DFT results

Q: What does r2SCAN give for a neutral Ag-site vacancy (V(Ag)) in orthorhombic AuAg4In7 intermetallic [Amm2] (24-atom cell, from the pure elements)?
A: The E_form is 0.36 eV.

Q: What does HSE06 give for a neutral In-site vacancy (V(In)) (site 1 of 3) in monoclinic ordered In0.375Ga0.625N [Pm] (32-atom cell, from the pure elements)?
A: The E_form is 5.90 eV.

Task: estimate the r2SCAN result for a neutral Fe-site vacancy (V(Fe)) in monoclinic iron manganese sulfide FeMn2S4 [Cm] (28-atom cell, from the pure elements) (remark: doubtful: it includes the strain energy of another functional's geometry).
Answer: E_form 1.72 eV

Task: estimate the PBEsol result for a neutral Ba interstitial in Ba4SrSn3O12 [Im-3m] (40-atom cell, from the pure elements).
Answer: E_form -0.28 eV

Task: estimate the r2SCAN result for a neutral In-site vacancy (V(In)) (14-fold site) in tetragonal Rh5AuIn4 intermetallic [P4/mmm] (40-atom cell, from the pure elements).
Answer: E_form 3.07 eV

Task: estimate the r2SCAN+SOC result for a neutral Se-site vacancy (V(Se)) in monoclinic Nb4TaSe2S2 [C2/m] (27-atom cell, from the pure elements) (remark: doubtful: it includes the strain energy of another functional's geometry).
Answer: E_form 3.34 eV

Task: estimate the HSE06 result for a neutral In vacancy in Ni5InP [P4/mmm] (28-atom cell, from the pure elements) (remark: doubtful: it includes the strain energy of another functional's geometry).
Answer: E_form 3.58 eV

Task: estimate the HSE06 result for a neutral native Cu interstitial (Cu(i)) in monoclinic scandium copper gallium oxide ScCu4Ga3O8 [P2/m] (32-atom cell, from the pure elements) (remark: doubtful: it includes the strain energy of another functional's geometry).
Answer: E_form 4.22 eV

Task: estimate the PBEsol result for a neutral interstitial O atom (O(i)) in tetragonal VPt14Zn intermetallic [P4/mmm] (32-atom cell, from the pure elements).
Answer: E_form 2.18 eV

Task: estimate the r2SCAN+rVV10 result for a neutral native Co interstitial (Co(i)) in rhombohedral cobalt telluride Co3Te4 [R-3m] (28-atom cell, Co-rich) (remark: doubtful).
Answer: E_form 0.23 eV

Task: estimate the r2SCAN result for a neutral Pt-site vacancy (V(Pt)) in orthorhombic yttrium platinum silicide YPtSi [Pnma] (24-atom cell, from the pure elements).
Answer: E_form 3.25 eV

Q: What does r2SCAN give for a neutral Ca vacancy (20-fold site) in Ca3Pt6B2Si [C2/m] (36-atom cell, from the pure elements)?
A: The E_form is 2.12 eV.

Task: estimate the SOGGA result for a neutral In-on-Al antisite (site 3 of 3) in In3Al3PSb5 [P3m1] (36-atom cell, from the pure elements).
Answer: E_form 0.02 eV

Task: estimate the r2SCAN result for a neutral Zn-site vacancy (V(Zn)) (site 1 of 3) in trigonal ordered Mg0.125Zn0.875S [P3m1] (32-atom cell, from the pure elements).
Answer: E_form 4.71 eV

Q: What does BLYP give for a neutral Au-on-Cs antisite in CsAgAu2Se2 [C2/m] (36-atom cell, from the pure elements) (remark: doubtful: it includes the strain energy of another functional's geometry)?
A: The E_form is 2.93 eV.

Task: estimate the r2SCAN+D4 result for a neutral O vacancy (next to 1 Cd, 2 Mg and 3 Zn) in MgCdZn2O4 [P2/m] (32-atom cell, from the pure elements).
Answer: E_form 4.62 eV